Simulation summary

When a Si dangling bond (backed by three Si) (charge +1; 1.3 Å into the Si from the Si/SiO2 interface at the channel's upper face; nearest its centre are Si at 0.0 Å, Si at 2.3 Å and Si at 2.3 Å) in a stack of film of HfO<sub>2</sub> on nitrided-SiO<sub>2</sub>/Si(001) is calculated with PBEsol on HSE06 geometries (remark: atoms' shifts narrowly missed their lab check; one small model of the interface), the change in Si 2p binding energy on introducing the defect (initial-state model, single atom, higher in value of 2 kinds of site 3.0 Å from the defect centre) is 0.52 eV, the O 1s ΔBE due to the defect (initial state, single atom, r = 3.4 Å from the defect centre) is 0.30 eV, the Si 2p ΔBE due to the defect (initial state, single atom, r = 3.4 Å from the defect centre) is 0.32 eV, the defect-induced Si 2p BE shift without final-state effects (one atom 3.6 Å from the defect center, lower signed value of the 2 site types there) is 0.06 eV, the change in Si 2p binding energy on introducing the defect (initial-state model, single atom, higher in value of 2 kinds of site 3.6 Å from the defect centre) is 0.24 eV and the defect-induced Si 2p BE shift without final-state effects (one atom 3.7 Å from the defect center, lower signed value of the 2 site types there) is 0.18 eV.